DFT results

An As atom occupying an O lattice site in sapphire (Al₂O₃) (in the q = -1 charge state) was studied in r²SCAN (remark: such values missed their lab check, which had only other elements), where its average change in aluminum 2p binding energy from its perfect-crystal value for 2 atoms 2.1 Å from the defect center (initial-state approximation) equals -1.12 eV and its average change in aluminum 2p binding energy from its perfect-crystal value for 2 atoms 2.2 Å from the defect center (initial-state approximation) equals -1.02 eV.
A N-on-Al antisite defect in wurtzite AlN (in the q = 0 charge state) was studied in r²SCAN (remark: such values missed their lab check, which had only other elements), where its average change in aluminum 2p binding energy from its perfect-crystal value for 2 atoms 4.0 Å from the defect center (initial-state approximation) equals -0.69 eV.